Calculated properties

Compound	Symmetry	Case	observed	Theory	Remark	Result
Hf2ZrS6	P-3m1	-	-	r2SCAN+D3(BJ)	-	formation energy -1.89 eV/atom
tetragonal perovskite barium titanium oxide	-	biaxially strained by -1.2% in the (001) plane	unstrained BaTiO3 (tetragonal, P4mm): smallest direct gap = 3.13 eV (single crystal, 298 K, from k^2 extrapolation, optical absorption edge)	rSCAN	-	calculated smallest direct gap 2.868 eV
AgBiPCl	-	2D sheet	-	rSCAN	doubtful	ionization potential 4.16 eV
Ti3PtSi4	Pm	biaxially strained by +1% in the (001) plane	-	revTPSS	-	density of states within about 0.2 eV of the Fermi level 0.635 states/eV per atom
ScAlPAs	Cc	-	-	PET-OMat-S (machine-learned potential)	-	shear modulus (Hill average) 15.76 GPa; Young's modulus (Hill average) 43.69 GPa; Poisson's ratio (Hill average) 0.386; longitudinal speed of sound in a polycrystal 5.332 km/s; transverse speed of sound in a polycrystal 2.299 km/s; elastic Debye temperature 265.4 K
molybdenum(IV) selenide	-	2D sheet	-	GGA-PBEsol	doubtful	electron effective mass 0.54 m_e
OsIrS4	P2/m	at 0.5 GPa	-	rVV10	-	lattice constant a 4.995 Å; lattice constant b 3.525 Å; lattice constant c 6.193 Å; density 7.776 g/cm³; mean distance to the nearest neighbour 2.398 Å; shortest distance from Os to its first shell of neighbours 2.392 Å
SrScCuS3	Cmcm	-	-	MACE-MPA-0 (machine-learned potential)	-	volume 20.2 Å³/atom
β-gallia	C2/m	-	band gap = 4.9 eV (monoclinic)	PBEsol+D3(BJ)	-	calculated band gap 1.91 eV
BaSnF6	R-3	-	-	GGA-PBE	-	calculated band gap 5.50 eV
Hg4SnSe4Te	R3m	-	-	r²SCAN	doubtful: it includes the strain energy of another functional's geometry	formation energy -0.16 eV/atom
rhombohedral perovskite lanthanum aluminum oxide	-	biaxially strained by +1.6% in the (0001) plane	unstrained LaAlO3 (perovskite, R-3c): a = 3.791 Å (298 K, pseudo-cubic); unstrained LaAlO3 (pseudocubic perovskite, R-3c): density = 6.51 g/cm³ (single crystal, 298 K)	GGA-PBE	-	lattice constant a 5.497 Å; lattice constant c 13.10 Å; density 6.217 g/cm³; mean distance to the nearest neighbour 2.054 Å; shortest distance from O to its first shell of neighbours 1.942 Å; longest distance from O to its first shell of neighbours 1.942 Å
ilmenite-type zinc metatitanate	R-3	+2.4% strain applied along the [11-20] axis	-	rigid-ion Morse (force field)	-	energy relative to the unstrained cell 4.497 meV/atom; uniaxial stress, positive in tension 5.771 GPa
HfZr2O6	I4/mmm	at 3 GPa	-	GGA-PBE	-	change in volume -1.210 %
ordered Hf0.5Zr0.5SnS4	C2/m	uniaxial [010] strain of +1%, laterally clamped	-	HSE06@PBE	doubtful: the step to a band edge, which was taken from another method's bands, may not hold here	calculated band gap 1.13 eV
caesium chloride	Pm-3m	biaxially strained by -3% in the (110) plane	unstrained CsCl (CsCl structure, Pm-3m): density = 3.988 g/cm³ (298 K, X-ray density, X-ray diffraction)	DFT-LDA	-	density 4.632 g/cm³; mean distance to the nearest neighbour 3.339 Å; shortest distance from Cs to its first shell of neighbours 3.339 Å; longest distance from Cs to its first shell of neighbours 3.458 Å; strain normal to the (110) plane 2.116 %